Relaxed structures from a DFT study of CH3OH adsorbed on Al/Cu-terminated θ-CuAl2(101)

They can include metastable forms and reference structures, such as a clean host or a free molecule. Learned potentials proposed many of the starting structures, and made any amorphous part.

A slab (Al48CCu24H4O), relaxed in rev-vdW-DF2 with the first 30 atoms held:
78
Lattice="12.0884 0 0 -3.0221 11.6434 0 0 0 22.5" pbc="T T F"
Al 3.979 2.763 6
Al 10.023 2.763 6
Al 0.957 6.644 6
Al 7.001 6.644 6
Al -2.065 10.525 6
Al 3.979 10.525 6
Cu 0 1.254 6.348
Cu 6.044 1.254 6.348
Cu 3.022 5.135 6.348
Cu 9.066 5.135 6.348
Cu 0 9.016 6.348
Cu 6.044 9.016 6.348
Al 0.957 3.626 6.696
Al 7.001 3.626 6.696
Al 3.979 7.507 6.696
Al 10.023 7.507 6.696
Al 0.957 11.388 6.696
Al 7.001 11.388 6.696
Al 2.065 1.235 7.896
Al 8.11 1.235 7.896
Al -0.957 5.116 7.896
Al 5.088 5.116 7.896
Al 2.065 8.997 7.896
Al 8.11 8.997 7.896
Cu 3.022 3.607 8.244
Cu 9.066 3.607 8.244
Cu 0 7.488 8.244
Cu 6.044 7.488 8.244
Cu 3.022 11.369 8.244
Cu 9.066 11.369 8.244
Al 5.066 2.083 8.592
Al 11.114 2.071 8.6
Al 2.055 5.97 8.592
Al 8.092 5.965 8.589
Al -0.98 9.839 8.582
Al 5.072 9.847 8.589
Al 0.948 3.592 9.72
Al 0.971 11.319 9.726
Al 7.011 3.567 9.759
Al 3.996 7.448 9.762
Al 10.032 7.449 9.755
Al 7.012 11.325 9.761
Cu -0.021 5.931 10.133
Cu 6.034 5.92 10.146
Cu 3.012 9.799 10.149
Cu 9.051 9.804 10.147
Cu 9.06 2.045 10.152
Cu 2.995 2.06 10.17
Al 0.952 0.502 10.525
Al 7.034 0.478 10.502
Al 3.988 4.385 10.502
Al 10.032 4.381 10.502
Al 0.963 8.25 10.506
Al 7.009 8.252 10.508
Al 5.074 1.98 11.6
Al -1.003 9.747 11.64
Al 11.111 2.019 11.675
Al 2.003 5.87 11.651
Al 8.061 5.872 11.656
Al 5.048 9.757 11.654
Cu 3.059 0.4 11.967
Cu 9.103 0.432 12.039
Cu 0.009 4.325 12.017
Cu 6.058 4.299 12.042
Cu 3.04 8.179 12.035
Cu 9.085 8.182 12.035
Al 7.723 2.528 12.341
Al 1.724 2.646 12.312
Al -1.355 6.401 12.343
Al 4.693 6.4 12.336
Al 1.661 10.27 12.331
Al 7.712 10.278 12.342
H 3.386 2.219 14.13
O 2.561 2.758 14.097
H 1.68 4.457 14.842
H 3.478 4.494 14.852
C 2.589 3.878 15.04
H 2.581 3.478 16.06

A slab (Al48CCu24H4O), relaxed in rev-vdW-DF2 with the first 30 atoms held:
78
Lattice="12.0884 0 0 -3.0221 11.6434 0 0 0 22.5" pbc="T T F"
Al 3.979 2.763 6
Al 10.023 2.763 6
Al 0.957 6.644 6
Al 7.001 6.644 6
Al -2.065 10.525 6
Al 3.979 10.525 6
Cu 0 1.254 6.348
Cu 6.044 1.254 6.348
Cu 3.022 5.135 6.348
Cu 9.066 5.135 6.348
Cu 0 9.016 6.348
Cu 6.044 9.016 6.348
Al 0.957 3.626 6.696
Al 7.001 3.626 6.696
Al 3.979 7.507 6.696
Al 10.023 7.507 6.696
Al 0.957 11.388 6.696
Al 7.001 11.388 6.696
Al 2.065 1.235 7.896
Al 8.11 1.235 7.896
Al -0.957 5.116 7.896
Al 5.088 5.116 7.896
Al 2.065 8.997 7.896
Al 8.11 8.997 7.896
Cu 3.022 3.607 8.244
Cu 9.066 3.607 8.244
Cu 0 7.488 8.244
Cu 6.044 7.488 8.244
Cu 3.022 11.369 8.244
Cu 9.066 11.369 8.244
Al 5.066 2.083 8.592
Al 11.114 2.071 8.6
Al 2.055 5.97 8.592
Al 8.092 5.965 8.589
Al -0.98 9.839 8.582
Al 5.072 9.847 8.589
Al 0.948 3.592 9.72
Al 0.971 11.318 9.725
Al 7.011 3.566 9.759
Al 3.996 7.448 9.762
Al 10.032 7.448 9.755
Al 7.012 11.325 9.761
Cu -0.02 5.93 10.133
Cu 6.034 5.92 10.146
Cu 3.013 9.798 10.149
Cu 9.052 9.804 10.147
Cu 9.06 2.045 10.152
Cu 2.995 2.06 10.17
Al 0.953 0.503 10.526
Al 7.035 0.478 10.501
Al 3.988 4.385 10.502
Al 10.033 4.38 10.503
Al 0.964 8.249 10.506
Al 7.009 8.252 10.508
Al 5.074 1.98 11.598
Al -1.003 9.747 11.64
Al 11.112 2.019 11.675
Al 2.004 5.869 11.653
Al 8.062 5.872 11.655
Al 5.049 9.757 11.654
Cu 3.06 0.399 11.966
Cu 9.104 0.431 12.039
Cu 0.011 4.325 12.019
Cu 6.058 4.299 12.042
Cu 3.041 8.179 12.035
Cu 9.085 8.182 12.035
Al 7.723 2.527 12.341
Al 1.727 2.648 12.314
Al -1.355 6.401 12.343
Al 4.696 6.402 12.335
Al 1.662 10.27 12.33
Al 7.712 10.278 12.342
H 3.385 2.182 14.117
O 2.572 2.741 14.096
H 1.754 4.47 14.846
H 3.553 4.457 14.816
C 2.651 3.868 15.028
H 2.655 3.477 16.052

A slab (Al48CCu24H4O), relaxed in rev-vdW-DF2 with the first 30 atoms held:
78
Lattice="12.0884 0 0 -3.0221 11.6434 0 0 0 22.5" pbc="T T F"
Al 3.979 2.763 6
Al 10.023 2.763 6
Al 0.957 6.644 6
Al 7.001 6.644 6
Al -2.065 10.525 6
Al 3.979 10.525 6
Cu 0 1.254 6.348
Cu 6.044 1.254 6.348
Cu 3.022 5.135 6.348
Cu 9.066 5.135 6.348
Cu 0 9.016 6.348
Cu 6.044 9.016 6.348
Al 0.957 3.626 6.696
Al 7.001 3.626 6.696
Al 3.979 7.507 6.696
Al 10.023 7.507 6.696
Al 0.957 11.388 6.696
Al 7.001 11.388 6.696
Al 2.065 1.235 7.896
Al 8.11 1.235 7.896
Al -0.957 5.116 7.896
Al 5.088 5.116 7.896
Al 2.065 8.997 7.896
Al 8.11 8.997 7.896
Cu 3.022 3.607 8.244
Cu 9.066 3.607 8.244
Cu 0 7.488 8.244
Cu 6.044 7.488 8.244
Cu 3.022 11.369 8.244
Cu 9.066 11.369 8.244
Al 5.071 2.087 8.587
Al 11.117 2.073 8.598
Al 2.05 5.969 8.59
Al 8.092 5.966 8.591
Al -0.978 9.843 8.588
Al 5.077 9.847 8.591
Al 0.954 3.579 9.743
Al 0.967 11.326 9.738
Al 7.011 3.572 9.763
Al 3.996 7.448 9.762
Al 10.031 7.449 9.758
Al 7.018 11.327 9.761
Cu -0.024 5.93 10.136
Cu 3.014 9.802 10.148
Cu 9.057 9.805 10.146
Cu 9.069 2.048 10.151
Cu 3.007 2.065 10.172
Cu 6.037 5.921 10.152
Al 0.958 0.52 10.529
Al 7.059 0.47 10.499
Al 3.992 4.396 10.48
Al 10.045 4.37 10.513
Al 0.955 8.27 10.504
Al 7.014 8.252 10.513
Al 5.099 1.966 11.571
Al 2.008 5.899 11.613
Al 11.151 2.02 11.68
Al 8.063 5.861 11.658
Al -1.004 9.769 11.651
Al 5.06 9.76 11.654
Cu 3.044 0.432 11.994
Cu 9.121 0.441 12.042
Cu 0.039 4.313 12.031
Cu 3.046 8.192 12.034
Cu 9.093 8.181 12.034
Cu 6.032 4.292 12.063
Al 7.744 2.55 12.336
Al -1.354 6.389 12.349
Al 4.693 6.4 12.338
Al 1.662 10.292 12.335
Al 7.733 10.289 12.342
Al 1.893 2.759 12.376
H 3.939 3.629 13.592
O 3.043 3.321 13.917
H 2.59 5.226 14.7
C 2.587 4.171 15.011
H 1.565 3.856 15.247
H 3.249 4.014 15.872

A slab (Al48CCu24H4O), relaxed in rev-vdW-DF2 with the first 30 atoms held:
78
Lattice="12.0884 0 0 -3.0221 11.6434 0 0 0 22.5" pbc="T T F"
Al 3.979 2.763 6
Al 10.023 2.763 6
Al 0.957 6.644 6
Al 7.001 6.644 6
Al -2.065 10.525 6
Al 3.979 10.525 6
Cu 0 1.254 6.348
Cu 6.044 1.254 6.348
Cu 3.022 5.135 6.348
Cu 9.066 5.135 6.348
Cu 0 9.016 6.348
Cu 6.044 9.016 6.348
Al 0.957 3.626 6.696
Al 7.001 3.626 6.696
Al 3.979 7.507 6.696
Al 10.023 7.507 6.696
Al 0.957 11.388 6.696
Al 7.001 11.388 6.696
Al 2.065 1.235 7.896
Al 8.11 1.235 7.896
Al -0.957 5.116 7.896
Al 5.088 5.116 7.896
Al 2.065 8.997 7.896
Al 8.11 8.997 7.896
Cu 3.022 3.607 8.244
Cu 9.066 3.607 8.244
Cu 0 7.488 8.244
Cu 6.044 7.488 8.244
Cu 3.022 11.369 8.244
Cu 9.066 11.369 8.244
Al 5.071 2.087 8.587
Al 11.117 2.073 8.598
Al 2.05 5.969 8.59
Al 8.092 5.966 8.591
Al -0.978 9.843 8.588
Al 5.076 9.847 8.591
Al 0.954 3.579 9.743
Al 0.967 11.326 9.737
Al 7.011 3.573 9.763
Al 3.995 7.448 9.762
Al 10.031 7.449 9.758
Al 7.018 11.327 9.761
Cu -0.024 5.93 10.136
Cu 3.014 9.802 10.148
Cu 9.057 9.805 10.146
Cu 9.069 2.048 10.151
Cu 3.007 2.066 10.172
Cu 6.037 5.921 10.151
Al 0.958 0.52 10.528
Al 7.059 0.47 10.499
Al 3.992 4.397 10.48
Al 10.045 4.37 10.513
Al 0.955 8.27 10.504
Al 7.014 8.253 10.513
Al 5.099 1.966 11.571
Al 2.007 5.899 11.613
Al 11.151 2.021 11.68
Al 8.063 5.861 11.658
Al -1.004 9.77 11.651
Al 5.06 9.76 11.654
Cu 3.045 0.432 11.994
Cu 9.121 0.441 12.042
Cu 0.039 4.314 12.031
Cu 3.046 8.192 12.034
Cu 9.093 8.181 12.034
Cu 6.032 4.293 12.062
Al 7.744 2.551 12.336
Al -1.354 6.389 12.349
Al 4.692 6.4 12.339
Al 1.662 10.292 12.335
Al 7.732 10.289 12.342
Al 1.894 2.761 12.376
H 3.94 3.639 13.585
O 3.049 3.323 13.914
H 2.543 5.216 14.694
C 2.591 4.165 15.013
H 1.59 3.812 15.281
H 3.283 4.043 15.855

A slab (Al48CCu24H4O), relaxed in rev-vdW-DF2 with the first 30 atoms held:
78
Lattice="12.0884 0 0 -3.0221 11.6434 0 0 0 22.5" pbc="T T F"
Al 3.979 2.763 6
Al 10.023 2.763 6
Al 0.957 6.644 6
Al 7.001 6.644 6
Al -2.065 10.525 6
Al 3.979 10.525 6
Cu 0 1.254 6.348
Cu 6.044 1.254 6.348
Cu 3.022 5.135 6.348
Cu 9.066 5.135 6.348
Cu 0 9.016 6.348
Cu 6.044 9.016 6.348
Al 0.957 3.626 6.696
Al 7.001 3.626 6.696
Al 3.979 7.507 6.696
Al 10.023 7.507 6.696
Al 0.957 11.388 6.696
Al 7.001 11.388 6.696
Al 2.065 1.235 7.896
Al 8.11 1.235 7.896
Al -0.957 5.116 7.896
Al 5.088 5.116 7.896
Al 2.065 8.997 7.896
Al 8.11 8.997 7.896
Cu 3.022 3.607 8.244
Cu 9.066 3.607 8.244
Cu 0 7.488 8.244
Cu 6.044 7.488 8.244
Cu 3.022 11.369 8.244
Cu 9.066 11.369 8.244
Al 5.078 2.085 8.592
Al 11.112 2.082 8.589
Al 2.052 5.969 8.585
Al 8.094 5.955 8.598
Al -0.971 9.848 8.594
Al 5.072 9.848 8.592
Al 0.964 3.567 9.741
Al 7.018 3.567 9.761
Al 3.989 7.455 9.764
Al 10.023 7.453 9.751
Al 0.973 11.328 9.764
Al 7.011 11.33 9.76
Cu 3.014 2.041 10.148
Cu 9.057 2.044 10.145
Cu 9.048 9.809 10.14
Cu -0.013 5.946 10.165
Cu 6.046 5.931 10.153
Cu 3.014 9.806 10.151
Al 0.954 0.508 10.506
Al 7.016 0.492 10.514
Al 4.035 4.354 10.497
Al 10.027 4.406 10.528
Al 0.969 8.28 10.481
Al 7.023 8.251 10.513
Al 2.072 5.855 11.566
Al -1.015 9.78 11.638
Al 5.061 2 11.654
Al 11.085 2.015 11.651
Al 8.131 5.898 11.681
Al 5.044 9.746 11.655
Cu 3.045 0.434 12.033
Cu 9.096 0.422 12.035
Cu 0.017 4.327 12.005
Cu 6.097 4.323 12.043
Cu 9.108 8.188 12.03
Cu 3.013 8.182 12.06
Al 1.661 2.54 12.33
Al 7.736 2.531 12.343
Al 4.714 6.43 12.338
Al 1.671 10.286 12.345
Al 7.714 10.27 12.348
Al -1.103 6.653 12.403
H 0.84 7.834 13.546
O 0.041 7.354 13.917
H 1.142 5.751 14.735
C 0.446 6.539 15.055
H -0.468 6.089 15.457
H 0.909 7.194 15.802
